Calculated properties

At the PBEsol level, a suspended (100)-oriented film, 0.52 nm in thickness, of cubic Co (cobalt) (Fm-3m, cubic) (3 atomic layers) shows a maximum atomic magnetic moment of 1.84 μ_B, a minimum local magnetic moment (negative if antiparallel to the largest) of 1.59 μ_B and a sum of local magnetic moments per 3-atom cell of 5.27 μ_B.